DFT results

DFT-PBEsol run on CaHgF2I2 [R-3m] finished: calculated direct gap Eg,dir = 1.230 eV